Calculated properties

[HSE06 with spin–orbit coupling] MoS4Se4W3 [P3m1], n-type conduction: highest power factor over relaxation time (300 K) = 8.7 ×10¹⁰ W/(m K² s), highest power factor over relaxation time (600 K) = 18 ×10¹⁰ W/(m K² s), highest power factor over relaxation time (900 K) = 35 ×10¹⁰ W/(m K² s)
[r²SCAN with spin–orbit coupling] 21H-CSi: undoped carriers of each sign (900 K) = 5.1e+14 per cm³
[r²SCAN with HSE06 band edges] pyrochlore Bi2O7Pt2, Sn_{Bi} defect, in equilibrium with the host's decomposition products (remark: further charges may be stable): formation energy with Fermi level at valence band top (charge +1) = -0.19 eV
[HSE06 with spin–orbit coupling] MgO6Pd2Pt [Cmmm], n-type conduction: Seebeck coefficient at 900 K (doping 1e+18 per cm³) = 168 μV/K, Seebeck coefficient at 900 K (doping 1e+19 per cm³) = 136 μV/K, Seebeck coefficient at 900 K (doping 1e+20 per cm³) = -172 μV/K, Seebeck coefficient at 900 K (doping 1e+21 per cm³) = -214 μV/K
[r2SCAN] Sc4AuS2 [Cmcm]: field gradient Vzz (Au) = -21.0 ×10²¹ V/m², field gradient's asymmetry (Au) = 0.85, quadrupole coupling size (Au) = 277 MHz, highest NQR line (Au) = 154 MHz
[r²SCAN with HSE06 band edges] LiNbO2 [P6_3/mmc], S_{O} defect, under the most favorable growth conditions for the defect: formation energy with Fermi level in mid gap = 1.69 eV
[r2SCAN] CaIrRhSi2 [I-4m2], Mössbauer signal from 193Ir nuclei: quadrupole splitting (Ir) = 0.53 mm/s, field gradient Vzz (Ir) = 3.45 ×10²¹ V/m², field gradient's asymmetry (Ir) = 0.00
[r²SCAN+rVV10] CdIn4Sb4Se [R3m]: rms displacement at 298 K (Cd, c) = 0.135 Å, rms displacement at 298 K (Cd, perpendicular to c) = 0.155 Å, rms displacement at 298 K (In, c) = 0.137 Å, rms displacement at 298 K (In, perpendicular to c) = 0.136 Å, rms displacement at 298 K (Sb, c) = 0.126 Å, rms displacement at 298 K (Sb, perpendicular to c) = 0.128 Å
[HSE06 with spin–orbit coupling] Sb4SiTe7 [P-3m1], n-type conduction: Seebeck coefficient at 900 K (doping 1e+18 per cm³) = 54 μV/K, Seebeck coefficient at 900 K (doping 1e+19 per cm³) = -22 μV/K, Seebeck coefficient at 900 K (doping 1e+20 per cm³) = -172 μV/K
[r2SCAN] BiF6LiRb [P-31c]: nearest neighbours (Li–F) = 2.05 Å, nearest neighbours (Bi–F) = 2.14 Å, nearest neighbours (Rb–F) = 2.83 Å
[r²SCAN with HSE06 band edges] TeO3 [R-3c], F on O's site, in equilibrium with the phases into which the crystal would decompose (remark: further charges may be stable): formation energy with Fermi level in mid gap = -0.23 eV
[r²SCAN with spin–orbit coupling] MgNi9Sb2 [P4/mmm]: magnetic anisotropy constant = -0.064 MJ/m³, magnetic anisotropy energy = -0.059 meV per magnetic atom
[r²SCAN+rVV10] TlGaSnSe3 [Cmcm]: field gradient's asymmetry (Sn) = 0.17
[r2SCAN] As2CeLaO2Zn2 [P4mm]: states at the Fermi level = 0.039 per eV per atom
[r²SCAN+rVV10] ML GaS in contact with Ag(110): change of vacuum level on adding the sheet = -0.230 eV
[r²SCAN with spin–orbit coupling] Y3CuGeSe7 [P63]: undoped Seebeck coefficient (600 K) = -493 μV/K